Calculated properties

We ran r²SCAN+rVV10 on one H2O molecule in In2O3 in the amorphous state (site of lowest insertion energy in one supercell, nearest atom of the unperturbed glass 1.82 Å from its center, tightest contact H–O 1.30 Å) (remark: not checked against measurements; a learned potential made the glass; for the intact gas, which may also react with the glass; a lower site may be missing) and found that its incorporation energy relative to the isolated gas species (negative if bound) is -0.03 eV and its change in zero-point energy on dissolution is 0.04 eV. We ran r²SCAN+rVV10 on wurtzite AlN alloyed with Ca and Hf at 8.33% and 8.33% of the cation sites, respectively (film orientation (0001), biaxial strain +1%, one Al40Ca4Hf4N48 SQS, switching path: uniform, via layered hexagonal) (remark: not checked against measurements) and found that its energy barrier to polarisation reversal, ΔE_b is 297.7 meV per formula unit, its energy offset of the reversed-polarization state from the starting state, without dopant migration is 14.3 meV per formula unit and its ½ΔP on switching, c-axis component is 117.2 μC/cm². We ran r²SCAN+rVV10 on a Si atom (in SiH3; bonded to 3 H, and to N of the surface) of reacted SiH4 (split into SiH3 (on N) and H (on Si)) on bare β-Si3N4(10-10) (coverage 0.76 per nm²) (remark: other products may be lower) and found that its length of the Si–H bond is 1.48 Å, its Si–N(surf) bond length is 1.75 Å and its height above the topmost non-hydrogen atom of the adsorbate-free surface is 1.7 Å. When a Zn atom (with a share of the trapped electrons; neighbours O at 1.99, 2.02 and 2.02 Å; nearest metal Ga at 2.62 Å; 1.97 Å from the defect) at an O vacancy with one H 2.2 Å away (charge -1; as H on metal; the missing O was bonded to 1 Ga and 3 Zn; the metals nearest to the vacant site are Ga at 1.5 Å, Zn at 1.7 Å, Zn at 1.8 Å, Zn at 2.0 Å and Ga at 3.3 Å) in amorphous oxide of Ga and Zn in the atomic ratio 1:1 is calculated with LAK ΔSCF on r²SCAN geometries (remark: not checked against measurements; a learned potential made the glass; metals trap two of the electrons; without the cell's charged background, about 0.2 eV higher per unit of positive charge), the Zn 2p core-level shift (CLS) from the mean Zn binding energy in the pristine film is 0.34 eV. We ran PBEsol on the band of the O-H stretch of OH bonded to Ga (one mode per cell) at the reacting site after the step O-H* + O-ZnEt* → (O)2Zn* + C2H6 (earlier: ZnEt2 binds at O-H and loses Et as C2H6) on amorphous InGaZnO4 with 6.9 OH/nm² (in-plane cell area of 1.2 nm²) (remark: not checked against measurements; one small patch, and a learned potential made the glass; the product may have lower forms; rough, from few k-points) and found that its total in-plane IR intensity per cell (both components added) is 52 km/mol. When the band of the antisymmetric Si-O stretch of O bonded to two Si and Y (one mode per cell) at the reacting site before the step Y-O-H* + HfCl4 → Y-O-HfCl3* + HCl (earlier: YCp3 binds at O-H and loses Cp as CpH, then H2O replaces the grafted group's Cp with OH, releasing CpH (twice)) on α-cristobalite SiO2(101) with 4.9 single silanols per nm² (1.6 nm² cell) is calculated with rev-vdW-DF2 (remark: not checked against measurements; one OH had gained or lost an atom beforehand, which the equation doesn't show), the infrared band strength per cell for out-of-plane polarisation is 29 km/mol. When a Cl atom (in Cl3Ti; bonded to Ti, and to Mg of the surface) of the adsorbed product of the step TiCl4 → TiCl3* + Cl* on bare MgO(100) surface (0.71 nm⁻² coverage) is calculated with HSE06 ΔSCF on r²SCAN+rVV10 geometries (remark: its lab check passed, but had no case like this; the product may have lower forms), the Cl 2p3/2 BE (vs. E_vac of the adsorbate-free surface, one-point calibration to experiment) is 202.51 eV. We ran HSE06//r²SCAN+rVV10 on a rearranged form of amorphous Al2O3 with F, after replacing 5.4 O per nm² by 2 F each (1.11 nm² cell) (remark: a rebuilt layer, which a real surface needn't reach; one patch of a glass that a learned potential made) and found that its vacuum-level shift ΔE_vac from the unmodified surface, with the slab-interior potential as reference is -0.60 eV. When three-step thermal ALD of Pt on the Pt(111) surface with sequential Pt(CH3)2(CO)2, O2 and H2 exposures (doses: 10 Pa for 2 s then 100 Pa for 10 s then 100 Pa for 10 s, with 5 s purges) is calculated with a mean-field microkinetic model on RPBE//rev-vdW-DF2 (worse than guessing on published processes) (remark: this model missed its lab check; the model has no sink for the precursor's carbon, so any that stays limits growth; saturation is unsure, as dense layers rebuild the surface), the minimum temperature of the ALD window, scanned from 50 to 400 °C is 350 °C. We ran r²SCAN with a full core hole on an O atom (of a hydroxyl; neighbours In at 2.18 Å (which has 6 O), In at 2.23 Å (5 O), In at 2.32 Å (5 O); H at 0.998 Å; 1.0 Å from the defect) at interstitial H (charge +1; as a hydroxyl; nearest metals In at 2.6 Å, Ga at 2.7 Å, In at 2.7 Å, In at 2.9 Å and In at 3.0 Å) in a-InGaZnO (In:Ga:Zn = 3:1:1) (1 eV broadening applied, energy calibrant: measured ZnO peak) (remark: not checked against measurements; a learned potential made the glass) and found that its O K-edge XAS peak cross-section (1st of 3 peaks) is 0.88 Mb, its oxygen K-edge photoabsorption cross section at peak 2 of 3 is 0.95 Mb and its O K-edge absorption cross section at the 3rd of 3 peaks is 1.30 Mb. When a Ga vacancy near the Al2O3/In0.5Ga0.5As(001) (As-terminated) interface (distance 8.4 Å into In0.5Ga0.5As from interface 2, As-terminated (001) lower face of In0.5Ga0.5As meeting Al2O3, site coordinated by 4 As) is calculated with HSE06 (remark: one site in one model; this method missed its lab check), the effective correlation energy U (negative for negative-U behavior), charge state -2 is 0.43 eV. We ran PBEsol on a 4-atom Mn nanocluster on a single-layer 1T-PtSe2 nanosheet (before reaction with the surface) (remark: the same calculation in r2SCAN+rVV10 missed its lab check; rests on an intact structure that is metastable against reacting with the surface; its magnetic state differs between methods; the flat form isn't level) and found that its energy of the heaped or upright form relative to the flat-lying form is -0.44 eV. We ran HSE06 on Ca on Hf's site next to interstitial H in monoclinic HfO2 (space group P21/c) (net spin 1 μB at charge +2 and 0 μB at charge +1) (remark: the same atoms are lower as another defect) and found that its ΔQ (+2/+1) is 3.28 amu^½ Å and its largest atom displacement on changing charge state, +2/+1 is 0.14 Å. When an ordered monolayer of the alkyne C10H18 (Si-H* + R-C≡CH → Si-CH=CHR*, R = octyl) on Si(110), with one H on each top Si atom is calculated with r²SCAN+rVV10 on rev-vdW-DF2 geometries (remark: not checked against measurements; a small difference, which magnifies errors), the reaction energy per additional molecule as coverage goes from 3.19 to 4.79 nm⁻² (negative if favourable) is -2.6 eV. We ran (RPA+rSE)@PBEsol//r²SCAN+rVV10 on the reaction O(surface) + H2S(g) → S(surface) + H2O(g) on initially bare tetragonal SrTiO3(001), SrO-ended, after replacing 0.8 O per nm² by S (1.21 nm² cell) (remark: not checked against measurements; rSE may overbind here) and found that its mean ΔE_rxn from zero up to this coverage is -1.04 eV. When the reaction Cl* + H* → HCl(g) (recombinative desorption) at two neighbouring top atoms (Ge-Cl and Sn-H) on otherwise H-passivated Ge(111) surface (A = 1.25 nm² per surface cell) is calculated with RPBE//r²SCAN+rVV10 (remark: not checked against measurements; its electronic state is in doubt), the energy change of reaction up to the adsorbed products is 1.15 eV and the ΔE_des of the gaseous product is 0.06 eV. When a Ga atom (with a share of the trapped electrons; neighbours O at 1.90, 1.91 and 1.92 Å; nearest metal Ga at 2.55 Å; 1.57 Å from the defect) at an O vacancy (charge 0; the missing O was bonded to 2 In and 2 Ga; nearest metals Ga at 1.6 Å, Ga at 1.7 Å, In at 2.6 Å, In at 2.8 Å and Ga at 3.4 Å) in amorphous oxide of In and Ga in the atomic ratio 2:1 is calculated with r2SCAN (remark: such values missed their lab check; a learned potential made the glass; includes a lasting rearrangement of the glass; the sign means little, as η is near 1), the nuclear quadrupole coupling constant C_Q of ⁷¹Ga is 13.1 MHz and the quadrupolar asymmetry parameter η_Q is 0.97. When Al0.75Sc0.25N, layered hexagonal, buckling suppressed by constraint, cation-site dopants Mg (2.08%) and Si (2.08%) (0 GPa, Al34Sc12SiMgN48 quasirandom supercell, single configuration) is calculated with r²SCAN+rVV10 (remark: not checked against measurements), the lattice parameter a is 3.397 Å and the c is 4.243 Å. When migration of the Cl interstitial in tetragonal NbAl3 (niobium trialuminide) (space group #139) is calculated with r²SCAN+rVV10 on rescaled r²SCAN geometries (remark: not checked against measurements), the diffusion barrier in the (001) plane without zero-point correction is 0.68 eV and the migration energy E_m within the (001) plane including r2SCAN ZPE is 0.67 eV. When the cleavage of the Ta–O bond by aqueous F⁻ in the TaO(OH)2-OTaO(OH)2 cluster model of Ta2O5 (with 1 additional explicit H₂O, etchant 1 mol/L, path beginning with the incoming ligand binding to the metal) is calculated with r²SCAN-D4/SMD//B3LYP-D4 (remark: this method missed its lab check; the change with temperature is unreliable; the metal has fewer neighbors than in many solids, so may react far more easily than its film; the metal may hold too few waters; with so few waters the barrier may be far off; ωB97M-V's barriers on metals are below measured ones; forms with a further bridge, which can be much lower, were left out), the log10 of the reaction rate per bond in 1/s from the Eyring equation at 80 °C with 1 M etchant is 6.3. We ran PBEsol ΔSCF on r²SCAN+rVV10 geometries on a Co atom (bonded to N and 3 C) of intact adsorbed Co(CO)3(NO) on bare Rh(111) slab (1.01 nm⁻² coverage) (remark: its lab check passed, but had no case like this; its calibration, in a metal, may not carry over; at best metastable, as a reacted form is lower; less sure for a transition metal in a compound) and found that its Co 2p3/2 core-level binding energy (CLBE, Fermi-level reference, aligned to one measured peak) is 779.13 eV. When a Cl atom (bonded to Mo, and to 2 Co of the surface; one of 2 alike) of intact adsorbed MoOCl4 on bare Co(0001) slab (1.19 nm⁻² coverage) is calculated with RPBE ΔSCF on r²SCAN+rVV10 geometries (remark: its lab check passed, but had no case like this; at best metastable, as a reacted form is lower), the Cl 2p3/2 core-level binding energy (CLBE, Fermi-level reference, aligned to one measured peak) is 198.84 eV. When a shorted FeCAP made of (001)-oriented Pca21 Hf0.5Zr0.5O2 and (100)-oriented, oxygen-terminated RuO2 electrodes (8 cation planes thick, ordered alloy, rutile RuO2 strained to fit the film, abrupt single-domain model, polarization counted from cubic fluorite, with 1/2 O added and 1/2 H added for each outermost cation at its top interface, polarized toward the top interface, at the interface that the polarization points away from) is calculated with r²SCAN+rVV10 (remark: not checked against measurements), the 2D density of Hf(film)···Ru(electrode) close contacts is 6.3 per nm², the length of the shortest contact between hafnium in the film and ruthenium in the electrode is 3.09 Å and the mean separation of film Hf and electrode Ru atoms in contact across the interface is 3.25 Å. We ran HSE06 on Pt on Si's site in 3C-SiC (space group F-43m) (3C polytype, charge 0, spin 1, about Cs symmetry, nucleus: C with 3 Si at 1.84 to 1.88 Å and 1 Pt at 2.05 Å, 2.05 Å from the atom with the most spin) (remark: the ground state is unsure) and found that its isotropic ¹³C hyperfine coupling constant is 11.6 MHz, its dipolar part of the ¹³C hyperfine interaction, (A∥ − A_iso)/2 is 8.61 MHz, its spin-up minus spin-down electron count in the atom's Voronoi cell is 0.216 electrons, its local s-channel spin population (PAW-sphere projection) is 0.007 electrons and its local p-channel spin population (PAW-sphere projection) is 0.105 electrons.